TaInAg2O5 (P4mm), P = 10 GPa / GGA-PBE / DOS near EF (about ±0.2 eV): 0.073 states/eV per atom
TaSSe (P63mc) / PBE+D3(BJ) / volume: 20 Å³/atom
TaNbN2 (Pc) / HSE / computed Eg (direct): 1.310 eV
Mg3Sb2P4 (P-43m), +2.4% biaxial strain in the (001) plane / r²SCAN / DOS near EF (about ±0.2 eV): 0.196 states/eV per atom / mean in-plane stress σ∥ (positive = tensile): 1.524 GPa
AlBiPAs (P3m1) / PBE+D3(BJ) / DOS near EF (about ±0.4 eV): 0.285 states/eV per atom
hexagonal pentaniobium trisilicide, -2% (11-20) biaxial strain / DFT-LDA (remark: doubtful: the average over energy may be far from the value at the Fermi level itself, and can even change the other way) / DOS near EF (about ±0.4 eV): 0.684 states/eV per atom
NbTaP2 (Imm2), ordered Imm2 structure with 50% unlike-atom pairs / r²SCAN / lattice constant a: 3.323 Å / b-axis length: 3.334 Å / cell parameter along the c axis: 34.32 Å / density: 8.798 g/cm³ / mean NN distance: 2.532 Å
Ag5CuSn2 (Pmm2), +1.5% uniaxial strain along [100] / r²SCAN / longest Cu–neighbour distance in the first coordination sphere: 3.001 Å / average lateral strain: -0.563 %
GaAlIn2Sc2N6 (Pm), +0.5% (010) biaxial strain / PET-MAD-S 1.6 (machine-learned potential) / E(ε) − E(0): 0.842 meV atom⁻¹ / mean in-plane stress σ∥ (positive = tensile): 2.372 GPa
MoWO6 (P4cc) / MACE-MPA-0 (machine-learned potential) / lowest optical phonon frequency at Γ (imaginary shown as negative): -89.33 1/cm
ZrSiC2 (P6_3mc), +3% (0001) biaxial strain / GGA-PBE / computed band gap Eg: 1.0 eV
LiSbS2 (C2/c) / MACE-MPA-0 (machine-learned potential) / volume: 22 Å³/atom
BaSrHfSnO6 (F-43m) / GGA-PBE / volume: 14 Å³/atom
RuZr3Ni2Si3 (P3m1) / SevenNet-0 (machine-learned potential) / volume: 17 Å³/atom
NiCo2RuSi8 (R3m) / DFT-LDA / DOS near EF (about ±0.4 eV): 0.331 states/eV per atom
thallium iodide, 2D sheet, +1.5% in-plane biaxial strain / DFT-LDA / ionization potential (IP): 5.3 eV
CdZnS2 (P3m1), +2.4% biaxial strain in the (0001) plane, other dimensions held / mBJ / computed band gap Eg: 2.9 eV
Al2In3Y2N7 (R3m) / PET-OMAD-S+D3(BJ) (machine-learned potential) / single-crystal elastic constant C44: 97.96 GPa / Poisson's ratio (Hill): 0.276 / longitudinal sound speed in the polycrystalline material: 6.881 km/s / polycrystalline transverse sound velocity: 3.826 km/s / Debye characteristic temperature from elastic data: 560.9 K
Co4GeSi3 (P21), +3.6% uniaxial strain along [010] / SevenNet-l3i5 (machine-learned potential) / E(ε) − E(0): 8.213 meV atom⁻¹ / applied uniaxial stress (σ > 0 for tension): 6.135 GPa
SnSiO4 (Cmmm), +2.4% (010) biaxial strain / revTPSS / volume: 11 Å³/atom
V5O12 (C2) / GGA-PBE / largest atomic spin magnetic moment: 0.644 μ_B
MgPdO2 (Pmna) / HSE06@PBE / computed band gap Eg: 2.6 eV
Hf3TiC4 (Cmmm), +4.5% shear strain between [010] and [100] / GGA-PBE / mean NN distance: 2.273 Å / shortest bond length from Hf to its first coordination sphere: 2.287 Å / longest Hf–neighbour distance in the first coordination sphere: 2.324 Å
AgCoCa2 (P4/mmm), +1% (001) biaxial strain / GGA-PBEsol / strain perpendicular to the (001) plane: -1.298 %